Crystal	System	Functional	Remark	Energy of the transition state less that on the clean surface, both relative to the gas [eV]
reaction Mo(C6H6)2* → Mo(cyclo[CCHCHCHCHCH])(C6H6)* + H* on Mo(110) precovered with 11.4 O per nm²	cell cross-section 1.75 nm^2	rev-vdW-DF2	this method missed its lab check on clean surfaces' barriers; the layer has a lower arrangement that the search missed; the barrier may be too high, as the path starts above the reactants' lowest state; the layer rearranges into a higher form than its reference, and a lower one may exist; it binds differently on the clean surface; the clean surface's cell may differ in width	0.79
the reaction Cu(iPr-amd)* → Cu(CH3CH(CH2)NC(CH3)NCH(CH3)CH3)* + H* on Al-terminated θ-CuAl2(001) precovered with 15.9 Al per nm²	1.83 nm² cell, iPr-amd: N,N'-diisopropylacetamidinate	r2SCAN+rVV10//rev-vdW-DF2	the same calculation in rev-vdW-DF2 missed its lab check on clean surfaces' barriers; the clean surface was searched harder than the layer	-0.03